formula & symmetry & functional & minimum optical phonon frequency ω_min at the Γ point (imaginary modes negative) [cm^-1] \\
\hline
CsHgFCl2 & No. 11 & SevenNet-l3i5 (machine-learned potential) & 18.62 \\